With r2SCAN, we obtain for a pair made of a silicon atom occupying an arsenic lattice site and the lithium interstitial in GaAs (charge 0, C3v symmetry, local vibrational mode: the 2nd highest of 4, shared by the defect's Si and Li, 2-fold degenerate) a harmonic wavenumber ν̃ of 379 cm^-1, a harmonic vibrational frequency (64-site supercell, single k-point) of 382 cm^-1, a harmonic frequency with ⁶Li replacing ⁷Li at the defect's Li site of 403 cm^-1 and a wavenumber ν̃ in the harmonic approximation (Si-30 replacing Si-28 on the defect's Si site) of 377 cm^-1. With DD-PBE0 on HSE06 geometries, we obtain for a pair made of a lanthanum atom occupying an aluminum lattice site and a magnesium atom occupying an aluminum lattice site in sapphire (Al$_2$O$_3$) (charge 0, spin 1/2, about C1 symmetry, nucleus: O with 3 Al at 1.86 to 1.97 Å, 1 O at 2.12 Å and 1 Mg at 2.27 Å, with the most spin) a ¹⁷O hyperfine coupling (A$_{xx}$ + A$_{yy}$ + A$_{zz}$)/3 of -70.3 MHz, a ¹⁷O dipolar hyperfine coupling T (A∥ = a$_{iso}$ + 2T) of -83.6 MHz, a C$_Q$(¹⁷O) of -7.93 MHz and a Voronoi spin population of the atom of 0.505 electrons. Calculations on the reaction N-H* + SnMe4 → N-SnMe3* + CH4 (first ligand exchange) on (0001)-oriented beta-Si$_3$N$_4$ with surface concentrations of 6.0 NH$_2$/nm2 and 6.0 NH/nm2 (1.50 nm² surface cell) with r²SCAN+rVV10 yield a length of the new tin–nitrogen bond in the reaction product of 2.04 Å. Calculations on an O atom (neighbours In at 2.07 Å (which has 5 O), In at 2.07 Å (6 O), In at 2.26 Å (6 O), In at 2.48 Å (6 O); 2.74 Å from the defect) at an O vacancy (charge +2; the missing O was bonded to 1 In and 2 Zn; nearest metals In at 2.2 Å, Zn at 2.3 Å, Zn at 2.5 Å, In at 3.2 Å and In at 3.7 Å) in amorphous In-Zn mixed oxide with a molar In-to-Zn ratio of 5:1 with LAK with a full core hole on r²SCAN geometries (remark: such values missed their lab check; a learned potential made the glass) yield an O K-edge XANES onset shift (same atom, with defect minus without) of -0.75 eV and an O K-edge XAS centroid shift vs. the same atom in the defect-free structure of -0.11 eV. With PBEsol on rescaled r²SCAN geometries, we obtain for a free-standing (001) slab, 1.82 nm thick, of HfSi$_2$ (Cmcm, No. 63) (10-layer slab) (remark: not checked against measurements) a formation energy per atom relative to the parent bulk crystal at 0 K of 0.184 eV atom⁻¹ and an excess energy per unit nominal surface area at 0 K of 1.67 J/m^2. Calculations on Pmn21-HfO$_2$ (polar orthorhombic) as a freestanding (010) slab 6 cation layers thick (Miller indices referred to a 3.4 × 5.1 × 3.8 Å cell, 2 H$_2$O adsorbed per 26 Å² surface cell on each side) with r²SCAN+rVV10 (remark: not checked against measurements; sensitive to the arrangement of H; the k-mesh can miss a band edge) yield an ionisation energy (mean of both faces) of 6.49 eV, an electron affinity χ (two-surface average) of 1.67 eV and a computed VBM–CBM gap (counting any surface states) of 4.82 eV. Calculations on gaseous BeBr (name: beryllium monobromide) with G0W0@ωB97X-D3(BJ)//ωB97X-D3(BJ) (remark: not checked against measurements) yield an E$_B$ of occupied level 1 (numbered from the HOMO, degenerate levels grouped) of 8.8 eV, an E$_B$ of occupied level 2 (numbered from the HOMO, degenerate levels grouped) of 11.4 eV, an E$_B$ of occupied level 3 (numbered from the HOMO, degenerate levels grouped) of 13.2 eV, an E$_B$ of occupied level 4 (numbered from the HOMO, degenerate levels grouped) of 13.5 eV and an E$_B$ of occupied level 5 (numbered from the HOMO, degenerate levels grouped) of 24.2 eV. With PBEsol, we obtain for a free-standing (110) slab, 1.84 nm thick, of Ni (Fm-3m, No. 225) (number of atomic layers: 15, T: 300 K, transport axis: [001]) (remark: not checked against measurements) a ballistic Landauer conductance per unit width at μ − E$_F$ = -0.2 eV of 26.8 G₀/nm, a ballistic Landauer conductance per unit width at μ − E$_F$ = -0.1 eV of 29.0 G₀/nm, a ballistic Landauer conductance per unit width at μ − E$_F$ = +0.1 eV of 34.9 G₀/nm and a ballistic Landauer conductance per unit width at μ − E$_F$ = +0.2 eV of 30.3 G₀/nm. Calculations on beryllium diffusing by the vacancy mechanism in Ti$_3$SiC$_2$ (P6$_3$/mmc, No. 194) (substitutional on the Si site, paired with V_Si) with optB86b-vdW on r²SCAN geometries (remark: the same calculation in r2SCAN missed its lab check; diffusion in real samples may be far faster) yield an E$_a$ for diffusion, equilibrium c$_v$, vs. bulk Si of 3.13 eV. With HSE06 on r²SCAN geometries, we obtain for an H atom (neighbours Zn at 1.64 Å (which has 4 O), In at 2.22 Å (5 O), In at 2.25 Å (5 O); nearest O at 2.40 and 2.48 Å) at an O vacancy with one H 2.9 Å away (charge -1; as H on metal; the missing O was bonded to 2 In, 1 Ga and 1 Zn; the metals nearest to the vacant site are Ga at 1.4 Å, In at 2.0 Å, In at 2.2 Å, Zn at 2.4 Å and Ga at 3.2 Å) in a-In–Ga–Zn–O with cation ratio In:Ga:Zn = 3:1:1 (remark: such values missed their lab check, which had only other elements; a learned potential made the glass; the structure isn't a minimum in HSE06; it may ionize in a larger cell; metals trap two of the electrons, and in HSE06 such forms are almost never as stable as charge +1) a NQCC C_Q for ²H of 0.055 MHz and an asymmetry η$_Q$ of the quadrupole coupling tensor of 0.38. With r²SCAN on HSE06 geometries, we obtain for Mo on In's site next to interstitial F in bixbyite In2O3 (Ia-3) (charge +1, spin 1/2, on the In site with 6 O at a mean 2.19 Å, about C1 symmetry) a total spin-up minus spin-down population of the F atoms of 0.02 electrons, a total spin-up minus spin-down population of the In atoms of 0.04 electrons, a total spin-up minus spin-down population of the Mo atoms of 0.81 electrons and a total spin-up minus spin-down population of the O atoms of 0.13 electrons. With RPBE, we obtain for Zn diffusion along the Σ17 (410)[001] symmetric tilt grain boundary in fcc Cu (remark: the same calculation in r2SCAN missed its lab check) a segregation energy, E$_{seg}$, with respect to the most stable bulk site in Cu (negative for attraction) of -0.18 eV. Calculations on a pair made of substitutional arsenic and the nickel interstitial in Si (μ$_{tot}$(q = +1) = 0 μB, μ$_{tot}$(q = 0) = 1 μB) with HISS (remark: the pair isn't bound at some charges; depends on the cell's size; such values missed their lab check) yield a Franck–Condon energy E$_{FC}$ in final charge state +1, from the ground-state geometry of initial charge state 0 of 0.01 eV, a Huang-Rhys parameter for charge state +1, from the relaxed geometry of charge state 0 of 0.53, an accepting-mode phonon energy ħΩ for charge state +1, along the +1/0 configuration coordinate of 20 meV, a Franck–Condon energy E$_{FC}$ in final charge state 0, from the ground-state geometry of initial charge state +1 of 0.01 eV, a Huang-Rhys parameter for charge state 0, from the relaxed geometry of charge state +1 of 0.51 and an accepting-mode phonon energy ħΩ for charge state 0, along the +1/0 configuration coordinate of 19 meV. With PBEsol, we obtain for brittle cleavage on a (0001) plane containing an interstitial fluorine layer in Co (P6$_3$/mmc, No. 194) (4.78 F atoms/nm² (1 per 4 primitive surface cells), charge-neutral supercell, cleaved between atomic layers 1.98 Å apart, F on the relaxed cleavage surface) a vacuum work function (of the face with F) of 5.45 eV. Calculations on an In atom (bonded to 5 O; 3.50 Å from the defect) at interstitial H (charge -1; as H on metal; nearest metals In at 1.9 Å, In at 2.0 Å, In at 2.7 Å, In at 2.9 Å and In at 3.5 Å) in amorphous In-Ga-Zn oxide (In:Ga:Zn = 4:1:1) with r2SCAN (remark: not checked against measurements; a learned potential made the glass; usually not the lowest form at this charge; without the cell's charged background, about 0.2 eV higher per unit of positive charge; with the core hole its sign may differ) yield an initial-state chemical shift of the In 1s binding energy from its mean in the defect-free film of 0.04 eV and an In 1s BE shift (initial state only, same atom, defective minus pristine) of -0.02 eV. Calculations on the reaction Sc(CH3COO)* + CH3COOH(g) → Sc(CH3COO)2* + H* (on O) at a top Sc atom (originally bonded to 5 O) on clean Sc$_2$O$_3$(111) surface of the bixbyite phase (surface unit cell of 1.67 nm²) with rev-vdW-DF2//r²SCAN+rVV10 (remark: not checked against measurements; a state may be metastable) yield a reaction energy ΔE for taking up the ligand of -1.92 eV. With HISS, we obtain for a pair made of a germanium atom occupying a silicon lattice site and a silicon-on-carbon antisite in 4H-SiC (hk pair with h on the Si sublattice and k on the C sublattice, net magnetic moment 1 μB when the charge is +1 and 0 μB when it is 0) (remark: the same atoms are lower as another defect; the carrier changes its orbital on the way; such barriers missed their lab check, and real ones can be far lower) a hole capture barrier from Marcus theory (initial charge state 0) of 0.00 eV. Calculations on the reaction Ge-Se + HF → Ge-F + H-Se of one molecule with one Ge-Se bond in amorphous phase of GeSe (for one 2.4 Å Ge–Se bond selected for low product energy, attacked Ge coordinated by 4 Se, leaving Se by 2 Ge, Ge–Se–Ge angle 94°) with r²SCAN+rVV10 (remark: this method missed its lab check on reaction energies; a learned potential made the glass) yield a ΔG of reaction at 25 °C, 1 bar per gas of 0.11 eV, a ΔG of reaction at 400 °C, 1 bar per gas of 0.64 eV and a ΔG of reaction at 900 °C, 1 bar per gas of 1.32 eV. Calculations on the reaction N2H4* → 2 NH2* on Mo(110) precovered with 5.3 Cl per nm² (1.12 nm² cell) with RPBE//rev-vdW-DF2 (remark: the layer rearranges into a higher form than its reference, and a lower one may exist; any barrier to entering the layer is left out) yield a saddle-point energy with respect to the gaseous reactant of -0.20 eV. With r2SCAN, we obtain for layered hexagonal AlN alloyed with Li and Si (12.5% and 25% of the cation sublattice, respectively), flat layers imposed (fully relaxed, single Al$_{30}$Si$_{12}$Li$_6$N$_{48}$ SQS) (remark: not checked against measurements) a cell length a of 3.292 Å and a c-axis length of 4.057 Å. With optB86b-vdW on r²SCAN geometries, we obtain for copper diffusing by the vacancy mechanism in TiSi (Pnma, No. 62) (on the Si site, paired with a V_Si, axes b < c < a, rich limits from the pure elements or spontaneous vacancy formation, competing phases ignored) (remark: the same calculation in r2SCAN missed its lab check; an upper bound; diffusion in real samples may be far faster) a Ti-rich activation energy for diffusion via equilibrium vacancies of 4.06 eV and a Si-rich activation energy for diffusion via equilibrium vacancies of 5.60 eV. Calculations on a surface O atom (bonded to H and 3 Y; 0.7 Å below the adsorbate-free surface's top heavy atom) beside reacted hexafluoroacetylacetone (enol) (split into C5HF6O2 (on Y) and H (on O)) on bixbyite Y$_2$O$_3$(111) fluorinated to 3.1 bridge-bonded F atoms nm⁻² (adsorption density 0.52 nm⁻²) with r²SCAN+rVV10 (remark: other products may be lower) yield an O–H bond length of 0.96 Å, a minimum bond distance r$_{min}$(O–Y) of 2.33 Å and a longest O–Y bond of 2.48 Å. With r2SCAN, we obtain for NbAl$_3$ (I4/mmm, No. 139) (D022 structure, uniaxial tension along [001] at a constant hydrostatic pressure of 8 GPa, all other stress components relaxed, stress and strain measured from the hydrostatic state) (remark: past the first instability in r2SCAN) a volumetric strain at a tensile strain of 20% of 15.7 %, a volumetric strain at a tensile strain of 22.5% of 17.7 %, a volumetric strain at a tensile strain of 25% of 19.8 %, a volumetric strain at a tensile strain of 27.5% of 21.8 %, a volumetric strain at a tensile strain of 30% of 23.8 % and a volumetric strain at a tensile strain of 32.5% of 25.9 %. Calculations on Hf in fcc Ir at the Σ = 11 symmetric tilt boundary, GB plane (113), rotation axis [1-10] (areal solute density 1/0.86 nm⁻²) with PBEsol (remark: the same calculation in r2SCAN missed its lab check) yield an energy change on moving the solute from a substitutional site in bulk Ir to the most stable segregation site of -0.34 eV. With r2SCAN, we obtain for an O atom (bonded to 3 In and 1 Ga; 2.68 Å from the defect) at an O vacancy holding one H (charge +1; as H on metal; the missing O was bonded to 3 In and 1 Ga; nearest metals Ga at 2.0 Å, In at 2.1 Å, In at 2.2 Å, In at 2.4 Å and In at 3.6 Å) in amorphous In-Ga mixed oxide with a molar In-to-Ga ratio of 3:1 (remark: not checked against measurements; a learned potential made the glass; without the cell's charged background, about 0.2 eV higher per unit of positive charge; with the core hole its sign may differ) an initial-state chemical shift of the O 1s binding energy from its mean in the defect-free film of 0.59 eV and an O 1s BE shift (initial state only, same atom, defective minus pristine) of 0.10 eV. With HSE06 on r²SCAN+rVV10 geometries, we obtain for monoclinic Hf$_{0.75}$Zr$_{0.25}$O$_2$, space group P21/c, with Ti substituted on 3.12% of the cation sublattice (fully relaxed, single Hf$_{23}$Zr$_8$TiO$_{64}$ SQS) (remark: not checked against measurements) a ΔE relative to the polar Pca2_1 phase of -69.4 meV per formula unit. With PBE0-D3(BJ)/SMD//B3LYP-D4, we obtain for the aqueous cleavage of the In-O bond of In(OH)2(H2O)-OZn(OH)(H2O)2 (a cluster model of an oxide of In, Ga, Zn or Sn, such as IGZO or ITO) by H2O2 (keeping its O-O bond) (3 further explicit waters, etchant at 1 mol/L, a path on which the metal first binds the new group) (remark: this method missed its lab check; includes the metal's uptake of water; the metal may hold too few waters; forms with a further bridge, which can be much lower, were left out) a relative Gibbs energy of TS1 (In-O formation, 25 °C, separated reactants taken as zero) of 1.3 kJ mol⁻¹, a relative free energy ΔG of IM1 at 25 °C (bond still intact, new ligand other than water at the metal centre, separated reactants taken as zero) of 2.0 kJ mol⁻¹, a ΔG(IM2) relative to isolated reactants (bond unbroken, new metal-bound group other than H₂O, T = 25 °C) of -9.1 kJ mol⁻¹, a G$_{rel}$ of the 3rd TS (In-O bond-breaking step, T = 25 °C, zero at isolated reactants) of 26.8 kJ mol⁻¹ and a Gibbs free energy of the product complex relative to the separated reactants at 25 °C of 3.4 kJ mol⁻¹. With r2SCAN, we obtain for a lead atom occupying an aluminum lattice site in YAl$_3$N$_4$ (Cm, No. 8) (atomically ordered alloy, substitution at the 2a Wyckoff site, 4 neighbouring N atoms, average site–N distance 1.96 Å) a nearest-neighbour distance d$_{NN}$ of Pb (neighbour: N), charge +1 of 2.17 Å, a displacement of Pb from the lattice site in charge state +1 of 0.06 Å, a nearest-neighbour distance d$_{NN}$ of Pb (neighbour: N), charge -1 of 2.29 Å, a displacement of Pb from the lattice site in charge state -1 of 0.09 Å, a nearest-neighbour distance d$_{NN}$ of Pb (neighbour: N), charge -2 of 2.38 Å and a displacement of Pb from the lattice site in charge state -2 of 0.31 Å. Calculations on the reaction CoH(PF3)4* → Co(PF3)4* + H* on Co/Si-terminated CoSi(100) precovered with 2.6 PF3 per nm² (1.56 nm² cell) with harmonic transition-state theory on optB88-vdW//rev-vdW-DF2 (remark: the same calculation in rev-vdW-DF2 missed its lab check on clean surfaces' barriers; may be too fast, as any rise to the separated fragments isn't counted) yield a log10 of the forward rate constant in s⁻¹ at 200 °C of 7.0, a log10 of the forward rate constant in s⁻¹ at 300 °C of 8.1, a log10 of the forward rate constant in s⁻¹ at 400 °C of 8.8 and a log10 of the reactive sticking coefficient at 300 °C, neglecting site blocking by the layer of -0.5. Calculations on a nickel atom occupying a gallium lattice site in GaP (μ$_{tot}$(q = 0) = 3 μB, μ$_{tot}$(q = -1) = 2 μB) with HISS (remark: the carrier changes its orbital on the way; a real capture probably passes through an excited state; from an extrapolated curve; such barriers missed their lab check, and real ones can be far lower) yield a classical barrier to hole trapping by the defect in charge state -1, from configuration-coordinate curves of 0.01 eV. With HSE06 on r²SCAN geometries, we obtain for a Zn atom (bonded to 4 O at 1.93 to 2.05 Å) in amorphous Ga-Zn oxide (Ga:Zn = 1:2) (defect-free, quenched sample 3) (remark: such values missed their lab check; a learned potential made the glass) a ⁶⁷Zn quadrupolar coupling constant C_Q of 40.3 MHz. With r²SCAN-D4/SMD//B3LYP-D4, we obtain for In–O bond cleavage in the indium silicate cluster model In(OH)$_2$(H$_2$O)–OSi(OH)$_3$ by aqueous H$_2$O$_2$ with the reagent's O–O bond left intact (with 3 extra explicit water molecules and 1 M etchant, route where the new group first attaches to the metal) (remark: this method missed its lab check; includes the metal's uptake of water; the metal may hold too few waters; forms with a further bridge, which can be much lower, were left out) a Gibbs free energy of the reactant complex relative to the separated reactants at 25 °C of -49.9 kJ mol⁻¹, a relative Gibbs energy of TS1 (In-O formation, 25 °C, separated reactants taken as zero) of -22.9 kJ mol⁻¹, a relative free energy ΔG of IM1 at 25 °C (bond still intact, new ligand other than water at the metal centre, separated reactants taken as zero) of -30.3 kJ mol⁻¹, a free energy at 25 °C of the second activated complex (2 hydrogen transfers) relative to the sum of the individual reactant free energies of -35.6 kJ mol⁻¹, a ΔG(IM2) relative to isolated reactants (bond unbroken, new metal-bound group other than H₂O, T = 25 °C) of -43.3 kJ mol⁻¹ and a free energy of the third transition state (2 hydrogen transfers) relative to the isolated reactants at 25 °C of -26.0 kJ mol⁻¹.